Computed values

At the DFT-r2SCAN level, Al2CoZr3Hf3 in P-62m shows a density of electronic states g(E) within roughly 0.4 eV on either side of the Fermi level of 0.911 states/eV per atom. At the DFT-r2SCAN level, Sr8AsP5 in I-4 shows a density of electronic states g(E) within roughly 0.4 eV on either side of the Fermi level of 0.861 states/eV per atom. At the optB88-vdW level, a neutral cobalt-on-tin antisite defect in Sn2Al3CoZr3 in P31m (27-atom supercell) (remark: doubtful: the cells may be in different spin or electronic states, so their differences needn't come from the stated change) shows a density of electronic states g(E) within roughly 0.4 eV on either side of the Fermi level of 0.664 states/eV per atom. According to DFT-r2SCAN, gold replacing copper (site 4 of 4) in Al4Cu4Mo3 in Cm (1/12 substitution) has a density of electronic states g(E) within roughly 0.4 eV on either side of the Fermi level of 0.489 states/eV per atom. According to DFT-r2SCAN, Sn3GaLa4 in Pmm2 has a density of electronic states g(E) within roughly 0.4 eV on either side of the Fermi level of 0.777 states/eV per atom. At the GAM level, oxygen replacing nitrogen in ZnCa3N in Pm-3m (1/8 substitution) (remark: doubtful) shows a density of electronic states g(E) within roughly 0.4 eV on either side of the Fermi level of 0.627 states/eV per atom. At the DFT-HSE06 level, silicon replacing gallium in GaZnCu6 in P-6m2 (1/6 substitution) shows a density of electronic states g(E) within roughly 0.4 eV on either side of the Fermi level of 0.237 states/eV per atom. According to DFT-r2SCAN, Co3La3Sb in P63/m (remark: doubtful: the cells may differ in a second way, such as a distortion that only some of them made, so their differences needn't come from the stated change) has a density of electronic states g(E) within roughly 0.4 eV on either side of the Fermi level of 0.946 states/eV per atom, a spin polarization ratio near the Fermi energy of -43.98 % and a maximum local spin moment of 1.593 μB. According to DFT-PBEsol, silver replacing palladium (11-fold site) in Pd4BaB in Pnma (1/16 substitution) has a density of electronic states g(E) within roughly 0.4 eV on either side of the Fermi level of 0.304 states/eV per atom. According to DFT (LDA), cobalt replacing nickel in Al3NiY3 in P-1 (1/4 substitution) has a density of electronic states g(E) within roughly 0.4 eV on either side of the Fermi level of 0.847 states/eV per atom. According to DFT-r2SCAN, neutral hydrogen in an interstitial position in SnPdBa in P213 (24-atom supercell) has a density of electronic states g(E) within roughly 0.4 eV on either side of the Fermi level of 0.381 states/eV per atom. According to DFT-PBEsol, Mo4N3 in Imm2 has a density of electronic states g(E) within roughly 0.4 eV on either side of the Fermi level of 0.443 states/eV per atom, a polycrystalline shear modulus in the Voigt-Reuss-Hill approximation of 194.5 GPa, a Young's modulus (Voigt–Reuss–Hill average) of 495.1 GPa and a Poisson's ratio (Voigt–Reuss–Hill average) of 0.273. According to DFT-PBEsol, vanadium replacing niobium in Co8MoNb2Ta in P-4m2 (1/4 substitution) has a density of electronic states g(E) within roughly 0.4 eV on either side of the Fermi level of 1.539 states/eV per atom, a spin polarization ratio near the Fermi energy of -5.13 % and a maximum local spin moment of 0.274 μB. According to optPBE-vdW, gallium replacing indium in In3RhMg3 in P63/mmc (1/12 substitution) has a density of electronic states g(E) within roughly 0.4 eV on either side of the Fermi level of 0.399 states/eV per atom. At the HISS level, lead replacing scandium in CrB-type scandium monosilicide (1/14 substitution) shows a density of electronic states g(E) within roughly 0.4 eV on either side of the Fermi level of 0.372 states/eV per atom. According to DFT-HSE06, a neutral phosphorus vacancy in CuYP in P63/mmc (24-atom supercell) has a density of electronic states g(E) within roughly 0.4 eV on either side of the Fermi level of 0.418 states/eV per atom.